DFT results

Formula, Symmetry, System, Theory, Remark, Result
hexagonal La2O3, P-3m1, "Y on La's site, net spin 0 μB at charge 0 and 1 μB at charge -1", r²SCAN, one charge would lose its carrier to a band; the host itself traps this carrier about as well; this method missed its lab check, (-1/0) thermodynamic transition level above the valence band edge 4.33 eV; (-1/0) thermodynamic transition level below the conduction band edge -0.10 eV
initially clean m-HfO2(001) after O → 2 F exchange at 0.9 O/nm² (rearranged structure), -, "reaction O(surface) + 2 HF(g) → 2 F(surface) + H2O(g), simulation cell with a 1.05 nm² cross-section parallel to the surface", RPBE//r2SCAN+rVV10, "not checked against measurements; a rebuilt layer, which a real surface needn't reach", mean differential reaction energy over the range from zero to this coverage -2.50 eV
underdense amorphous InGaZnO4 of density 4.75 g/cm³, -, "O atom (bonded to 1 In, 1 Ga and 2 Zn at 1.84 to 2.21 Å), undefected host, quenched structure no. 7", LAK on r2SCAN geometries, such values missed their lab check; a learned potential made the glass, ¹⁷O quadrupole coupling C_Q (eQV_zz/h) -2.91 MHz
bare Cu(111), -, "ordered monolayer of the amine C6H7N (R-NH2 → RNH2*, R = phenyl), 5.21 molecules per nm², 2 per cell", BEEF-vdW on rev-vdW-DF2 geometries, not checked against measurements, work function of the surface without the monolayer 4.99 eV
a-SiO2 surface at a coverage of 4.1 OH/nm², -, "band of the rock of CH3 bonded to N (mixed with the symmetric N-C stretch of CH3 bonded to N; Si-N stretch of N bonded to two C and Si; the 5th highest in wavenumber of 6 such; one mode per cell) at the reacting site after the step O-H* + SiMe2(NMe2)2 → O-SiMe(NMe2)2* + CH4, cell covering 1.5 square nanometres", r2SCAN+rVV10, "one small patch, and a learned potential made the glass; the product may have lower forms", proportion of the band due to the named motion 41 %
gas-phase abstraction Ir(EtCp)(chd) + OH → Ir(cyclo[CH2CHCHCHCHCH])(EtCp) + H2O, -, "chd: 1,3-cyclohexadiene", PW6B95-D3(BJ)//ωB97X-D3(BJ), the same calculation in ωB97M-V missed its lab check on transition metals' reaction enthalpies, ΔH_rxn at 298 K -119.6 kJ mol⁻¹
gallium arsenide, F-43m, "ordered alloy with Sb on 1 of 8 As sites, cell formula Ga8As7Sb, SG F-43m, charge 0", RPBE, -, average cell edge a reduced to the host unit cell 5.869 Å
"AlHMe2 adsorbed on hydroxylated α-Al2O3(0001), with 15.3 bridging OH per nm²", -, 0.73 intact molecules per nm², r2SCAN+rVV10, -, "substrate deformation energy E_def,sub 0.42 eV; adsorbate distortion energy 0.59 eV; E_int between the deformed adsorbate and surface -2.90 eV; nonlocal dispersion contribution to the adsorption energy -0.32 eV"
the aqueous half-reaction [VOCl2(H2O)3]⁺ + H⁺ + e⁻ ⇌ [VCl2(OH)(H2O)3]⁺, -, -, ωB97M-V/C-PCM//B3LYP-D4 with no outer waters, the same calculation in ωB97M-V/SMD missed its lab check, E°_red (vs. SHE) 1.29 V
HCOOH(ads) → CHOH(ads) + O(ads) on Ir(111) at a F precoverage of 11.6 nm⁻², -, 1.03 nm² of surface per periodic cell, harmonic transition-state theory on RPBE//rev-vdW-DF2, -, "decadic logarithm of the forward rate coefficient in s⁻¹ at 200 °C -9.0; decadic logarithm of the forward rate coefficient in s⁻¹ at 300 °C -5.3; decadic logarithm of the forward rate coefficient in s⁻¹ at 400 °C -2.6; log10 kb (s⁻¹ per site, unit coverages) at 300 °C 0.3"
diamond cubic Si, Fd-3m, "C on Si's site next to a vacancy of Si, in the lowest form on its migration path", PBEsol, a rival form or path lies close; the same calculation in r2SCAN missed its lab check, "lowest principal value of the force dipole tensor at defect charge q = -1, Fermi level at the top of the valence band (positive when it dilates the crystal) -35.2 eV; intermediate principal double-force moment of the defect (elastic dipole, positive = expansive), charge -1, Fermi level at the top of the valence band -21.3 eV; elastic dipole tensor, max. principal value (q = -1, EF at VBM, > 0 for expansion) -6.8 eV"
the aqueous cleavage of the Ge-O bond of Ge(OH)2F-OGe(OH)3 (a cluster model of GeO2) by HCl, -, "3 further explicit waters, etchant at 1 mol/L, its parts already together, associative path", LC-ωPBE-D3(BJ)/SMD//B3LYP-D4, this method missed its lab check, "free energy of activation ΔG_act (25 °C, max. rise from reactants or any prior minimum) 32.9 kJ mol⁻¹; per-bond log10 TST rate (rate in s⁻¹) for 1 M preassociated etchant at T = 25 °C 7.0"
regular Si-O bond near the interface of Si4O5N2 on Si(001), -, "0.7 Å into the Si from interface 1, total charge 0, reaction: Si-O + HF → Si-F + H-O", HISS + transition-state theory with a kT/h prefactor, one path at one site in one model; not checked against measurements, "order of magnitude, log10(k/s⁻¹), of the forward rate with zero-point vibrational energy correction at 125 °C 8.7; order of magnitude, log10(k/s⁻¹), of the forward rate with zero-point vibrational energy correction at 400 °C 10.6; base-10 logarithm of the reverse rate constant (s⁻¹) including zero-point energy at 125 °C -6.8; base-10 logarithm of the reverse rate constant (s⁻¹) including zero-point energy at 400 °C 1.5"
C2H6 on bare beta-Ga2O3(010), -, 0.73 intact molecules per nm², ωB97M-V//r2SCAN+rVV10, "the surface is metastable, as it has a lower form", "electronic adsorption energy ΔE_ads, exothermic negative -0.61 eV"
dissociation of adsorbed Ru(CH3) into adsorbed Ru(CH2) and H on Ru(0001), -, -, harmonic transition-state theory on optB88-vdW//rev-vdW-DF2, the same calculation in rev-vdW-DF2 missed its lab check on barriers, "decadic logarithm of the forward rate coefficient in s⁻¹ at 200 °C 6.0; decadic logarithm of the forward rate coefficient in s⁻¹ at 300 °C 6.9; decadic logarithm of the forward rate coefficient in s⁻¹ at 400 °C 7.6; log10 kb (s⁻¹ per site, unit coverages) at 300 °C 7.8"
β-silicon nitride, -, "bismuth on the silicon site, minimum-energy configuration at every charge state", HSE06, not checked against measurements, "(-1/+1) thermodynamic transition level above the valence band edge 1.98 eV; dε(+1/-1)/dP, referenced to the VBM -8 meV/GPa; rate of change with pressure of EC − ET for the (+1/-1) level 22 meV/GPa"